Q: What does DD-PBE0 on HSE06 geometries give for a La–Cu defect pair (La(Hf)–Cu(i)) in monoclinic HfO2 (charge +1, spin 1/2, about C1 symmetry, nucleus: Hf with 7 O at 2.05 to 2.23 Å and 1 Cu at 2.56 Å, 2.56 Å from the atom with the most spin) (remark: hardly checked against measurements for such a metal; the isotropic part lacks core polarization)?
A: The Hf-177 isotropic HFCC is -5.51 MHz and the ¹⁷⁷Hf dipolar HFC A_dip (A∥ = A_iso + 2A_dip) is -0.28 MHz.